compound; space group; system; theory; remark; formation energy E_f [eV]
monoclinic Ge2Si; Pm; neutral interstitial oxygen atom (O_i), Si-rich environment, 24 atoms per supercell; DFT-PBEsol; doubtful: it includes the strain energy of another functional's geometry; -3.1
trigonal Al6N5P; P3m1; neutral nitrogen monovacancy (VN) (site 5 of 5), 36-atom cell, chemical potentials of the pure elements; PET-OMat-S (machine-learned potential); -; 5.1
β-BaFe2S4; I4/m; neutral Ba interstitial, 28-atom cell, from the pure elements; WC; doubtful: it includes the strain energy of another functional's geometry; -1.8
CuPt-ordered GaP0.5As0.5; -; neutral arsenic monovacancy (VAs), 28-atom cell, chemical potentials of the pure elements; DFT-PBE; -; 3.0
monoclinic SnGeSiN4; Pm; neutral silicon-on-germanium antisite (SiGe) (site 2 of 2), 28-atom cell, chemical potentials of the pure elements; revPBE+D3(BJ); doubtful: it includes the strain energy of another functional's geometry; -2.6
cubic Ru3Ta; Pm-3m; neutral tantalum monovacancy (VTa), Ta-rich environment, 32 atoms per supercell; DFT-PBEsol; -; 4.7
monoclinic ordered Sc0.6In0.4N; C2/m; neutral interstitial oxygen atom (O_i), 30-atom cell, chemical potentials of the pure elements; DFT-r2SCAN; doubtful: it includes the strain energy of another functional's geometry; 1.0
Si2CGe; Cm; neutral Ge vacancy (site 2 of 3), 36-atom cell, from the pure elements; PBE+D3(BJ); doubtful: it includes the strain energy of another functional's geometry; 1.0
double perovskite MoZnBa2O6; -; neutral zinc-on-molybdenum antisite (ZnMo), 40-atom cell, chemical potentials of the pure elements; DFT-r2SCAN; -; 10.1
orthorhombic ordered Si0.375Ge0.625; Pmm2; neutral germanium monovacancy (VGe) (site 3 of 4), +0.75% equibiaxial strain in (100) ∥ cubic {110}, supercell size: 32 atoms, μ at the Ge-rich limit; PET-OMAD-S (machine-learned potential); -; 2.8
monoclinic ordered GeS0.25Se0.25Te0.5; Pm; neutral tellurium monovacancy (VTe) (site 1 of 2), 32-atom cell, chemical potentials of the pure elements; DFT-PBE; doubtful: it includes the strain energy of another functional's geometry; 1.9
hexagonal GaN; -; neutral nitrogen monovacancy (VN), Ga-rich environment, 36 atoms per supercell; DFT-PBE; -; 2.7
trigonal AlIn2Sb2As; P3m1; neutral interstitial oxygen atom (O_i), 24-atom cell, chemical potentials of the pure elements; MACE-MPA-0 (machine-learned potential); -; -2.1
ε-InSe; P-6m2; neutral Se vacancy (site 1 of 2), 32-atom cell, Se-rich; DFT (LDA); doubtful: it includes the strain energy of another functional's geometry; 2.6
cubic ordered Mg0.5Cd0.5Al2O4; F-43m; neutral magnesium-on-aluminum antisite (MgAl), 28-atom cell, chemical potentials of the pure elements; MACE-MPA-0 (machine-learned potential); -; 1.8
monoclinic ordered WS1.25Se0.75; Pm; neutral tungsten self-interstitial (W_i), 24-atom cell, chemical potentials of the pure elements; PBE+D3(BJ); -; 4.0
orthorhombic AgCa; Cmcm; neutral calcium monovacancy (VCa), Ca-rich environment, 24 atoms per supercell; SevenNet-0 (machine-learned potential); -; 1.6
cubic LaB6; Pm-3m; neutral lanthanum self-interstitial (La_i), La-rich environment, 28 atoms per supercell; PET-OMAD-S (machine-learned potential); -; 7.3
Bi3Te2Se; P3m1; neutral Bi vacancy (site 2 of 6), 36-atom cell, from the pure elements; PET-OMat-S+D3(BJ) (machine-learned potential); -; 1.4
Ge2STe; Cm; neutral Ge-on-Te antisite, under -2% of biaxial strain in the (100) plane ({0001} on the underlying hexagonal axes), 36-atom cell, from the pure elements; MACE-MPA-0 (machine-learned potential); doubtful: it relaxed to a cell whose proportions differ from the given one's by over 8%; 0.9
hexagonal ordered InGa0.5Al0.5O3; P-6m2; neutral oxygen monovacancy (VO) (next to 1 Ga and 3 In), 30-atom cell, chemical potentials of the pure elements; DFT (LDA); doubtful: it includes the strain energy of another functional's geometry; 4.8
Cd3HgS4; P3m1; neutral Cd vacancy (site 2 of 3), 32-atom cell, from the pure elements; PBE+D3; doubtful: it includes the strain energy of another functional's geometry; 4.1
trigonal Sn2SiGe3; P3m1; neutral silicon monovacancy (VSi) (next to 4 Sn), 36-atom cell, chemical potentials of the pure elements; MACE-MPA-0 (machine-learned potential); -; 1.0
monoclinic ordered Ge0.5Si2.5N4; Pm; neutral germanium-on-silicon antisite (GeSi) (site 2 of 5), 28-atom cell, chemical potentials of the pure elements; DFT (LDA); -; 2.5
rhombohedral ordered LiTa0.5Nb0.5O3; R3; neutral niobium monovacancy (VNb), 40-atom cell, chemical potentials of the pure elements; DFT-PBE; -; 17.0
gamma-Ni2SiO4; -; neutral silicon monovacancy (VSi), 28-atom cell, chemical potentials of the pure elements; DFT (LDA); doubtful: it includes the strain energy of another functional's geometry; 7.3
FeCo4; I4/mmm; neutral Co vacancy (next to 8 Co and 4 Fe), 25-atom cell, Co-rich; MACE-MPA-0 (machine-learned potential); -; 1.7
trigonal Ti2ZrBa3O9; P-3m1; neutral oxygen monovacancy (VO) (next to 2 Ti), 30-atom cell, chemical potentials of the pure elements; DFT-PBEsol; -; 5.5
trigonal GeSi11; P3m1; neutral germanium monovacancy (VGe), Si-rich environment, 48 atoms per supercell; DFT (LDA); -; 3.4
rhombohedral Hf2CN; R-3m; neutral hafnium monovacancy (VHf), 28-atom cell, chemical potentials of the pure elements; DFT-PBEsol; -; 5.6
TiMo3S4Se4; Pmm2; neutral Se vacancy (next to 1 Mo and 2 Ti), 24-atom cell, from the pure elements; r2SCAN+rVV10; -; 1.8
tetragonal SiS2; -; neutral silicon-on-sulfur antisite (SiS), Si-rich environment, 24 atoms per supercell; PET-MAD-S 1.6 (machine-learned potential); -; 2.7